We ran r2SCAN meta-GGA on CaLaPd5Ge2 (space group P4/mmm) and found that its plasma energy ħω_p is 4.02 eV, its root-mean-square Fermi velocity is 5.43 ×10⁵ m/s, its interconnect figure of merit ρλ is 17.7 ×10⁻¹⁶ Ω m², its ω_p,min is 3.56 eV, its largest principal plasma frequency is 4.23 eV and its ρλ along the most favorable axis is 15.6 ×10⁻¹⁶ Ω m².
We ran r2SCAN meta-GGA on PdPt5Cu6 (space group P2/m, no. 10) and found that its plasma energy ħω_p is 6.03 eV, its root-mean-square Fermi velocity is 5.17 ×10⁵ m/s, its interconnect figure of merit ρλ is 8.43 ×10⁻¹⁶ Ω m², its ω_p,min is 5.57 eV, its largest principal plasma frequency is 6.38 eV and its ρλ along the most favorable axis is 7.36 ×10⁻¹⁶ Ω m².
When Y2Ru2Sn (space group C2/c, no. 15) is calculated with r2SCAN meta-GGA, the plasma energy ħω_p is 2.06 eV, the root-mean-square Fermi velocity is 3.66 ×10⁵ m/s, the interconnect figure of merit ρλ is 45.1 ×10⁻¹⁶ Ω m², the ω_p,min is 1.72 eV, the largest principal plasma frequency is 2.20 eV and the ρλ along the most favorable axis is 37.6 ×10⁻¹⁶ Ω m².
We ran r2SCAN meta-GGA on Mg2Au3Zn4 (space group C2/m) and found that its plasma energy ħω_p is 6.76 eV, its root-mean-square Fermi velocity is 11.7 ×10⁵ m/s, its interconnect figure of merit ρλ is 13.1 ×10⁻¹⁶ Ω m², its ω_p,min is 6.06 eV, its largest principal plasma frequency is 7.34 eV and its ρλ along the most favorable axis is 11.7 ×10⁻¹⁶ Ω m².
When LaMo6Se4S4 (space group P1, no. 1) is calculated with r2SCAN meta-GGA, the plasma energy ħω_p is 1.11 eV, the root-mean-square Fermi velocity is 1.27 ×10⁵ m/s, the interconnect figure of merit ρλ is 54.5 ×10⁻¹⁶ Ω m², the ω_p,min is 0.80 eV, the largest principal plasma frequency is 1.51 eV and the ρλ along the most favorable axis is 30.8 ×10⁻¹⁶ Ω m².
When Ca3Ga2Si3 (space group Cmcm, no. 63) is calculated with r2SCAN meta-GGA, the plasma energy ħω_p is 2.83 eV, the root-mean-square Fermi velocity is 3.99 ×10⁵ m/s, the interconnect figure of merit ρλ is 26.7 ×10⁻¹⁶ Ω m², the ω_p,min is 2.17 eV, the largest principal plasma frequency is 3.49 eV and the ρλ along the most favorable axis is 17.9 ×10⁻¹⁶ Ω m².
When Ba2Mg4InGe3 (space group P-4m2, no. 115) is calculated with r2SCAN meta-GGA, the plasma energy ħω_p is 3.67 eV, the root-mean-square Fermi velocity is 6.56 ×10⁵ m/s, the interconnect figure of merit ρλ is 30.3 ×10⁻¹⁶ Ω m², the ω_p,min is 0.85 eV, the largest principal plasma frequency is 4.45 eV and the ρλ along the most favorable axis is 21.3 ×10⁻¹⁶ Ω m².
When Sr2Pd2Ag (space group C2/c) is calculated with r2SCAN meta-GGA, the plasma energy ħω_p is 3.40 eV, the root-mean-square Fermi velocity is 6.14 ×10⁵ m/s, the interconnect figure of merit ρλ is 27.3 ×10⁻¹⁶ Ω m², the ω_p,min is 2.94 eV, the largest principal plasma frequency is 3.82 eV and the ρλ along the most favorable axis is 22.9 ×10⁻¹⁶ Ω m².
When CeNiSn (space group P63/mmc, no. 194) is calculated with r2SCAN meta-GGA, the plasma energy ħω_p is 2.75 eV, the root-mean-square Fermi velocity is 2.58 ×10⁵ m/s, the interconnect figure of merit ρλ is 18.3 ×10⁻¹⁶ Ω m², the ω_p,min is 2.14 eV, the largest principal plasma frequency is 3.66 eV and the ρλ along the most favorable axis is 9.73 ×10⁻¹⁶ Ω m².
We ran r2SCAN+rVV10 on La3SeS3 (space group R-3, no. 148) and found that its plasma energy ħω_p is 1.94 eV, its root-mean-square Fermi velocity is 3.02 ×10⁵ m/s, its interconnect figure of merit ρλ is 43.3 ×10⁻¹⁶ Ω m², its ω_p,min is 1.78 eV, its largest principal plasma frequency is 2.23 eV and its ρλ along the most favorable axis is 39.4 ×10⁻¹⁶ Ω m².
We ran r2SCAN meta-GGA on CaPd4B (space group Pnma, no. 62) and found that its plasma energy ħω_p is 3.43 eV, its root-mean-square Fermi velocity is 5.03 ×10⁵ m/s, its interconnect figure of merit ρλ is 22.5 ×10⁻¹⁶ Ω m², its ω_p,min is 2.91 eV, its largest principal plasma frequency is 4.10 eV and its ρλ along the most favorable axis is 16.4 ×10⁻¹⁶ Ω m².
When BaAu2SiTe4 (space group I-42m, no. 121) is calculated with r2SCAN+rVV10, the plasma energy ħω_p is 1.51 eV, the root-mean-square Fermi velocity is 7.06 ×10⁵ m/s, the interconnect figure of merit ρλ is 158 ×10⁻¹⁶ Ω m², the ω_p,min is 0.93 eV, the largest principal plasma frequency is 1.73 eV and the ρλ along the most favorable axis is 128 ×10⁻¹⁶ Ω m².